Calculated properties

1. Ag2MgGeSe2S2 (space group C2, No. 5): r²SCAN bulk modulus K 55 GPa